First-principles data

r²SCAN gives the (100) TlSe-type InGaTe2 surface (4.1 Å thick layer) a specific surface energy of 0.23 J/m². r²SCAN gives the (100) surface of CoGa2 (I4/mmm) (7.9 Å film) a specific surface energy of 1.44 J/m². PBEsol gives the (11-20) surface of Cu3Sn (P63/mmc) (8.2 Å film) a specific surface energy of 1.25 J/m². rev-vdW-DF2 gives the (110) tetragonal Mg3Au4Zn surface (P4/mmm) (9.2 Å thick layer) (remark: doubtful: it includes the strain energy of another functional's geometry) a specific surface energy of 1.01 J/m². r²SCAN predicts that the (11-20) trigonal RbK3Na2As2 surface (P3m1) (5.3 Å thick layer) has a specific surface energy of 0.25 J/m². PET-OMAD-S (machine-learned potential) predicts that the (100) surface of Rb2PdH4 (P42/mnm) (5.8 Å film) has a specific surface energy of 0.19 J/m². PBEsol predicts that the (100) orthorhombic CsH2I surface (Pmmn) (10.8 Å thick layer) has a specific surface energy of 0.12 J/m². LDA predicts that the (110) tetragonal Mg4ZnIn5 surface (P4/mmm) (8.9 Å thick layer) (remark: doubtful: it includes the strain energy of another functional's geometry) has a specific surface energy of 0.69 J/m². SevenNet-0 (machine-learned potential) gives the (11-20) hexagonal TaCrB4 surface (P6/mmm) (9.2 Å thick layer) a specific surface energy of 1.93 J/m². vdW-DF2 gives the (110) surface of Ag2ZnGeS4 (Pmn21) (10.2 Å film) (remark: doubtful: it includes the strain energy of another functional's geometry) a specific surface energy of 0.31 J/m². PBEsol gives the (010) surface of SrWO4 (P2/c) (11.6 Å film) a specific surface energy of 0.49 J/m². PBEsol predicts that the (110) orthorhombic CaPtAl4 surface (Cmcm) (8.1 Å thick layer) has a specific surface energy of 1.37 J/m².